gaseous NiO(CO)3 by ωB97X-D3(BJ) (remark: a species has a lower, rearranged form) -> dipole moment 3.56 D
copper [No. 225], Cr_Cu at the (111) extrinsic stacking fault by RPBE on r2SCAN geometries (remark: not checked against measurements) -> segregation energy (on the site nearest the fault plane, negative if bound) -0.006 eV
(allyl)(cyclopentadienyl)palladium adsorbed on α-cristobalite SiO2(101) with 4.9 single silanols per nm², adsorbed as the whole molecule, 0.61 per square nanometre by rev-vdW-DF2//r2SCAN+rVV10 (remark: the same calculation in r2SCAN+rVV10 missed its lab check) -> adsorption energy (negative if bound) -0.69 eV
N on O's site in amorphous In-Ga-Zn oxide (In:Ga:Zn = 2:1:1), at an O site originally bonded to Zn at 1.99 Å, Zn at 2.02 Å, In at 2.15 Å, In at 2.17 Å by hybrid DFT (HSE06) (remark: a learned potential made the glass; not checked against measurements, and a related check on crystals missed; one site in one model) -> reaction energy of filling the O vacancy (negative if favourable) (from ½N2, charge 0 when empty and -1 when filled, Fermi level at the conduction band minimum) 0.07 eV, reaction energy of filling the O vacancy (negative if favourable) (from ½N2, charge +2 when empty and -1 when filled, Fermi level at the conduction band minimum) -0.52 eV
amorphous In-Ga-O with In:Ga = 1:1, O atom (bonded to 4 In; 2.92 Å from the defect) at an O vacancy (charge +2; the missing O was bonded to 1 In and 2 Ga; nearest metals Ga at 1.8 Å, In at 2.3 Å, Ga at 2.7 Å, Ga at 2.8 Å and In at 3.2 Å) by HSE06 on r2SCAN geometries (remark: such values missed their lab check; a learned potential made the glass; includes a lasting rearrangement of the glass) -> quadrupole coupling C_Q of ¹⁷O 1.95 MHz
molybdenum phosphide [No. 187], freestanding 1.75 nm (0001) film, 11-atomic-layer slab, Mo termination on both surfaces, ordered N overlayer adsorbed on the upper one at a coverage of 5.5 atoms/nm² by PBEsol on rescaled r2SCAN geometries (remark: this method missed its lab check on elements' work functions) -> work function (mean of the top and bottom faces) 4.53 eV
Cl substituting for Cu at the coincidence interface of Al-terminated θ-CuAl2(001) with Ti(0001), substituting on the most open Cu site, one solute atom per 1.08 nm², matched at 3:15 surface cells, rotated by 15°, Ti strained by 0.1% and -3.6% by DFT (r2SCAN) (remark: not checked against measurements; an idealized interface, with no sites tried inside the Ti; the partner has distorted; the host has moments that may be an artifact; the interface was relaxed in a higher electronic state; the solute relaxes over 1 Å off that site) -> segregation energy from a substitutional site in bulk CuAl2 (negative if bound) -1.97 eV
system of two uncharged P atoms in free space, lowest-energy state found, separate α and β spatial orbitals by scalar-relativistic Hartree-Fock (remark: unlike r2SCAN's) -> net number of unpaired spins (0.4 Å apart) 4
Mg+Mo co-substituted ZrO$_2$ with the tetragonal P42/nmc structure (cation-site fractions: 3.12% Mg, 3.12% Mo), cell and ions relaxed to zero stress, single Zr$_{30}$MgMoO$_{64}$ SQS cell by hybrid DFT (HSE06) (remark: not checked against measurements) -> calculated band gap (counting any defect levels) 3.88 eV
gaseous trisilylamine (SiH3(NSi2H6)), Si atom (bonded to 3 H and N; one of 3 alike), isolated molecule by r2SCAN on r2SCAN+rVV10 geometries -> Bader charge of Si (ground state) 2.74 e, Bader charge of Si (with the core hole, counting its charge) 2.08 e
gaseous GeH3, name: germyl radical by binary-encounter-Bethe (BEB) theory on Hartree-Fock orbitals with an ωB97M-V threshold (remark: not checked against measurements) -> electron-impact ionization rate coefficient (Maxwellian electrons, kT = 2 eV) 2.8e-16 m³/s, electron-impact ionization rate coefficient (Maxwellian electrons, kT = 3 eV) 1.8e-15 m³/s, electron-impact ionization rate coefficient (Maxwellian electrons, kT = 5 eV) 1e-14 m³/s, electron-impact ionization rate coefficient (Maxwellian electrons, kT = 10 eV) 4.4e-14 m³/s
first transition state in the aqueous cleavage of the Si-O bond of Si(CH3)2F-OSiH3 (a cluster model of a low-k organosilicate) by HF2⁻, 3 further explicit waters, etchant at 1 mol/L, associative path; at this point: Si-F forms by B3LYP-D4/C-PCM -> Si-O distance (bond to the leaving group) 1.657 Å, magnitude of the imaginary frequency 48 cm-1, Si-F distance (forming bond) 2.361 Å, angle between the forming bond and the bond to the leaving group 79 degrees